DFT results

[r2SCAN meta-GGA] amorphous indium gallium oxide with an atomic In:Ga ratio of 2:1, O atom (bonded to 1 In and 2 Ga; to 2 In and 2 Ga without the defect; 3.09 Å from the defect) at interstitial H (charge +1; as a hydroxyl; nearest metals Ga at 2.5 Å, Ga at 2.6 Å, Ga at 2.6 Å, In at 2.8 Å and In at 2.9 Å) (remark: not checked against measurements; a learned potential made the glass; without the cell's charged background, about 0.2 eV higher per unit of positive charge; with the core hole its sign may differ): O 1s XPS binding energy shift (initial-state approximation) referenced to the mean of all O sites in the defect-free film = 0.43 eV, initial-state ΔBE(O 1s) vs. the same atom without the defect = 0.02 eV